crystal  symmetry  functional  remark  result
Zr4Cu  I4/m  r2SCAN  -  E_form -0.01 eV/atom
CuF2·2H2O  C2/m  r2SCAN+U+rVV10  -  first-neighbor distance r(O–H) 0.98 angstrom; first-neighbor distance r(H–F) 1.65 angstrom; first-neighbor distance r(Cu–F) 1.92 angstrom
ZnGaSn2  R3m  r2SCAN  -  mean Bader atomic volume of zinc 17.8 Å3; mean Bader atomic volume of gallium 21.8 Å3; mean Bader atomic volume of tin 27.1 Å3
LaP3O9  C2221  r2SCAN  -  mean Bader atomic volume of lanthanum 18.2 Å3; mean Bader atomic volume of phosphorus 2.9 Å3; mean Bader atomic volume of oxygen 16.7 Å3
Ag3Au4  I4/mmm  r2SCAN  -  density of states at the Fermi level 0.25 per eV per atom
YPtZn2  Cmcm  r2SCAN  -  principal EFG component Vzz at the Y site 6.50 ×10²¹ V/m²; Y-site field-gradient asymmetry parameter 0.66; principal EFG component Vzz at the Zn site 2.55 ×10²¹ V/m²; Zn-site field-gradient asymmetry parameter 0.78; magnitude of the Zn quadrupole coupling constant 7.52 MHz; position of the highest-frequency peak in the zinc NQR spectrum 2.06 MHz
Pd12Ga3Sb  P4/mmm  r2SCAN  -  antimony 5s occupation number per atom 1.6; occupied Sb 5s band centre relative to EF -9.73 eV; antimony 5p occupation number per atom 3.0; occupied Sb 5p band centre relative to EF -4.90 eV
double perovskite Sr2ErRuO6  -  r2SCAN  -  splitting between the top valence band and the next same-spin band 0.16 eV
CdAl2Te3Se  P1  r2SCAN+rVV10  -  hole effective mass at 21° from the normal to the ac plane 0.48 m_0; hole eff. mass (16° from [10−1]) 0.93 m_0; hole eff. mass (8° from [1−11]) 3.9 m_0
Na3Ce3SnS8  R-3m  r2SCAN+rVV10  -  E_form -1.74 eV/atom
Na2NiTeO6  P-31c  r2SCAN+U  -  conduction-band effective mass 3.30 m_0
Pd7In3  C2/m  r2SCAN  -  palladium 4d occupation number per atom 9.4; occupied Pd 4d band centre relative to EF -2.74 eV; indium 5s occupation number per atom 1.1; occupied In 5s band centre relative to EF -6.13 eV; indium 5p occupation number per atom 1.9; occupied In 5p band centre relative to EF -3.74 eV
La3AuC  P2_1/m  r2SCAN  -  color coordinate L* 75; CIELAB a* (+ red, − green) -5; colour coordinate b* 3; chroma C* 6
Ag2ZnBi  P4/mmm  r2SCAN  -  interband ε2 at 3 eV 8.8; interband ε2 at 5 eV 3.9
Cr5Ga  Cmmm  r2SCAN  -  V/N 13.2 Å^3/atom
ordered ScSe0.5S0.5  R-3m  r2SCAN  -  compression modulus 96 GPa
C7H4AgNO2S2  P2_1/c  r2SCAN+rVV10  -  stiffness matrix element C11 29.9 GPa; stiffness matrix element C12 13.6 GPa; stiffness matrix element C13 15.4 GPa; stiffness matrix element C22 25.1 GPa; stiffness matrix element C23 11.9 GPa; stiffness matrix element C33 22.6 GPa
Zr5Ge3O  P63/mcm  r2SCAN  -  principal EFG component Vzz at the Ge site 9.25 ×10²¹ V/m²; Ge-site field-gradient asymmetry parameter 0.68; magnitude of the Ge quadrupole coupling constant 43.9 MHz; position of the highest-frequency peak in the germanium NQR spectrum 7.03 MHz; principal EFG component Vzz at the O site -0.70 ×10²¹ V/m²; O-site field-gradient asymmetry parameter 0.00
Hf3Ni4Bi2Sb2  I-42m  r2SCAN  -  principal EFG component Vzz at the Ni site -3.06 ×10²¹ V/m²; Ni-site field-gradient asymmetry parameter 0.31; magnitude of the Ni quadrupole coupling constant 12.0 MHz; position of the highest-frequency peak in the nickel NQR spectrum 6.10 MHz; principal EFG component Vzz at the Bi site 17.9 ×10²¹ V/m²; Bi-site field-gradient asymmetry parameter 0.00
ScCuSi  P-62m  r2SCAN  -  scandium 3d occupation number per atom 2.0; occupied Sc 3d band centre relative to EF -2.32 eV; copper 3d occupation number per atom 9.7; occupied Cu 3d band centre relative to EF -3.58 eV; silicon 3p occupation number per atom 3.5; occupied Si 3p band centre relative to EF -3.03 eV
Cs2SnBr4Cl2  C2/m  r2SCAN+rVV10  -  mh* (∥ b) 0.66 m_0; hole mass 6° off the c-axis 17 m_0
CsV3O8  P21/m  r2SCAN  -  first-order pressure coefficient of the electronic gap 19.2 meV/GPa; theoretical slope of Eg versus the natural logarithm of volume -0.56 eV; incompressibility K 29.1 GPa
La4GaBiN  Cmcm  r2SCAN+rVV10  metallic, and in good metals electrons carry most of the heat  K/μ 2.39; longitudinal sound velocity 3.67 km s⁻¹; transverse speed of sound 1.90 km s⁻¹; average acoustic velocity 2.13 km s⁻¹; characteristic Debye temperature Θ 205 K; minimum lattice thermal conductivity 0.44 W m⁻¹ K⁻¹
Sc2CuGa3  Pmm2  r2SCAN  -  ε1 at 633 nm -0.38; dielectric loss factor ε″ at 633 nm wavelength 18
YNiPuO6  P-31c  r2SCAN+U  -  conduction-band effective mass 24.00 m_0
KPu2SnCl8  P2/m  r2SCAN+U  -  Fermi-level DOS projected onto Pu 6d orbitals (per eV per Pu atom) 0.014; Fermi-level DOS projected onto Pu 5f orbitals (per eV per Pu atom) 2.42; Fermi-level DOS projected onto Sn 5s orbitals (per eV per Sn atom) 0.002; Fermi-level DOS projected onto Sn 5p orbitals (per eV per Sn atom) 0.062; Fermi-level DOS projected onto Cl 3p orbitals (per eV per Cl atom) 0.021
MgGeTe2  R-3m  r2SCAN+rVV10  -  effective mass of electrons in the (001) plane 0.22 m_0; electron effective mass along the c axis 0.20 m_0
PbRuCl6  C2/m  r2SCAN+rVV10  -  V/N 27.1 Å^3/atom
LaBO3  Cmcm  r2SCAN  -  K/μ 1.97; longitudinal sound velocity 6.91 km s⁻¹; transverse speed of sound 3.80 km s⁻¹; average acoustic velocity 4.23 km s⁻¹; characteristic Debye temperature Θ 541 K; minimum lattice thermal conductivity 1.5 W m⁻¹ K⁻¹
KLi6RuO6  R-3m  r2SCAN  -  V/N 9.7 Å^3/atom
Tl2HgSiF6  C2/m  r2SCAN shifted to the HSE06 gap with spin–orbit coupling  -  n(589 nm, E ⊥ ab) 1.87; refractive index nb at 589 nm 2.02; real part of the refractive index for E ∥ a at 589 nm 2.09
Zr2Rh  Pnma  r2SCAN  -  interband ε2 at 0.5 eV 55; interband ε2 at 0.75 eV 40; interband ε2 at 1 eV 36; interband ε2 at 1.25 eV 33; interband ε2 at 1.5 eV 27; interband ε2 at 2 eV 19